Computed values

m-HfO₂, substitutional Te on the O site (TeO), on the O site with 3 Hf neighbours at a mean 2.08 Å, net spin 1 μB at charge +1 and 0 μB at charge 0
functional: HSE06 hybrid DFT
remark: it has rearranged away from the named sites; one charge is never the lowest (negative U); the host also self-traps holes; such barriers missed their lab check, and real ones can be far lower
classical thermal barrier for hole capture from the 1D configuration-coordinate model, starting charge state 0: 1.08 eV
Marcus activation energy for hole capture by the defect in charge state 0: 0.62 eV